Calculated properties

amorphous InGaZnO4 (cooled at 270 K/ps), O atom (neighbours Ga at 1.96 Å (which has 5 O), Zn at 2.09 Å (6 O), In at 2.19 Å (6 O), In at 2.23 Å (6 O)), defect-free, quenched sample 7
functional: LAK ΔSCF on r2SCAN geometries
remark: not checked against measurements; a learned potential made the glass
O 1s chemical shift in binding energy, referenced to the average of all O sites in the defect-free film: -0.44 eV

Si0.5Ge0.5(100) with every Si–Ge dimer saturated by OH (on Si) and H (on Ge), adjacent dimers in a row oppositely oriented, O atom (in CO2; bonded to C, and to Si of the surface) of reacted CO2 (inserted into a surface Ge-Si bond), adsorbate coverage of 0.82 per nm²
functional: PBEsol ΔSCF on r2SCAN+rVV10 geometries
remark: not checked against measurements; one random arrangement of the alloy; other products may be lower
O 1s CLS vs. C-bonded O in gas-phase CO2: -4.77 eV